formula & symmetry & system & method & remark & result \\
\hline
bare Si(100) p(2×2) surface with tilted dimers & - & surface Si atom (bonded to 3 Si, and to N of the adsorbate; 0.3 Å below the adsorbate-free surface's top heavy atom; one of 2 alike) beside reacted N2H4 (split into 2 × NH2 (on Si)), areal coverage of 0.85 per square nanometer & r2SCAN on r2SCAN+rVV10 geometries & other products may be lower & Bader charge of Si (ground state) 0.95 e; Bader charge of Si (with the core hole, counting its charge) -0.31 e; range of the initial-state Si 2p3/2 shifts over the like atoms (highest less lowest) 0.18 eV \\
α-quartz SiO2 & P3221 & Mg on Si's site next to interstitial K, charge -1 & r²SCAN & - & Bader charge of Si (one atom 3.9 Å from the defect's centre) 3.22 e; Bader charge of O (one atom 3.9 Å from the defect's centre) -1.62 e; Bader charge of Si (one atom 4.0 Å from the defect's centre) 3.20 e; Bader charge of Si (one atom 4.4 Å from the defect's centre) 3.23 e \\
bare β-Si3N4(0001) & - & surface Si atom (bonded to 3 N, and to O of the adsorbate; 0.2 Å below the adsorbate-free surface's top heavy atom) beside intact adsorbed CO, coverage 0.67 per nm² & r2SCAN on r2SCAN+rVV10 geometries & the surface is metastable, as it has a lower form & Bader charge of Si (ground state) 3.04 e; Bader charge of Si (with the core hole, counting its charge) 2.87 e \\